According to r²SCAN, YNi2Be2C (I4/mmm) has a magnetic moment of 0.0 μ_B/atom.
At the r²SCAN level, KHfF5 (Pnma) shows a ΔE vs. competing phases of 11 meV per atom.
At the HSE06 level, AgPtO3 (Cmmm) shows a calculated electronic band gap of 0.0 eV.
At the r2SCAN+rVV10 level, Ca2SnS4 (Ama2) shows a cell volume per atom of 24 Å³ per atom.
According to Boltzmann equation in PET-OMat, on a structure that the potential relaxed and DFT didn't, TlSr3Er3Te8 (R-3m) (temperature: 300) has a mean phonon thermal conductivity κph at room temperature from the Peierls-Boltzmann equation with a learned interatomic potential of 1.40 W/(m·K), a MLIP-BTE lattice thermal conductivity κL in the best-conducting direction at room temperature of 1.63 W/(m·K), a κL along the lowest-κ direction at room temperature (MLIP, BTE) of 1.29 W/(m·K), a lattice thermal conductivity anisotropy ratio κ_max/κ_min at room temperature (BTE, machine-learned potential) of 1.27, a mean lattice contribution to the thermal conductivity at room temperature with all elements monoisotopic (Boltzmann equation, machine-learnt potential) of 1.41 W/(m·K) and a MLIP-BTE average phonon linewidth normalized by frequency at room temperature of 1.9 %.
At the a learned potential, quasi-harmonic to first order, on a structure that the potential relaxed and DFT didn't level, Cu2Ge3As4 (I-4m2) shows a thermal expansion coefficient along the c axis at room temperature from a machine-learned potential of 0.0 10⁻⁶/K.
According to r²SCAN, LiLaBi2 (P4/nmm) has a ρph(300 K) along the best-conducting direction (r2SCAN) of 24.52 uOhm cm.
According to r²SCAN, Hg3Zn2(CN)4Cl2 (Cm) has a magnetic moment of 0.0 μ_B/atom.